Simulation summary

| Formula | Symmetry | System | Method | Result |
|---|---|---|---|---|
| indium(III) nitride | No. 216 | +1.6% biaxial strain parallel to (001), zero out-of-plane strain | r2SCAN | energy difference ΔE with respect to the unstrained lattice 6.659 meV atom⁻¹; mean in-plane stress (negative in compression) 4.431 GPa |
| Cs2RbTlCl4 | No. 139 | -1% strain applied along the [001] axis | SCAN+rVV10 | energy difference ΔE with respect to the unstrained lattice 0.970 meV atom⁻¹; stress along the uniaxial loading direction (positive for tension) -0.469 GPa |
| CNH6F | No. 160 | (0001) in-plane biaxial strain of +1% | LDA | energy difference ΔE with respect to the unstrained lattice 0.191 meV atom⁻¹; mean in-plane stress (negative in compression) 0.483 GPa |
| Be2Hg2STe3 | No. 25 | (001) in-plane biaxial strain of -1% | optB86b-vdW | energy difference ΔE with respect to the unstrained lattice 1.093 meV atom⁻¹; mean in-plane stress (negative in compression) -0.660 GPa |
| KTO | No. 221 | +2.4% strain applied along the [001] axis | r2SCAN | energy difference ΔE with respect to the unstrained lattice 9.161 meV atom⁻¹; stress along the uniaxial loading direction (positive for tension) 9.289 GPa |
| InGa3PSb2As | Pmm2 | -1% uniaxial strain along [001] | SevenNet-l3i5 (machine-learned potential) | energy difference ΔE with respect to the unstrained lattice 0.425 meV atom⁻¹; stress along the uniaxial loading direction (positive for tension) -0.495 GPa |
| cubic Sr2Si | Fm-3m | +1.6% biaxial strain in the (001) plane, other dimensions held | vdW-DF-cx | energy difference ΔE with respect to the unstrained lattice 4.416 meV atom⁻¹; mean in-plane stress (negative in compression) 1.205 GPa |
| gallium(II) sulfide | No. 166 | under uniaxial strain of -1.5% in the [0001] direction, other dimensions fixed | rev-vdW-DF2 | energy difference ΔE with respect to the unstrained lattice 0.914 meV atom⁻¹; stress along the uniaxial loading direction (positive for tension) -0.666 GPa |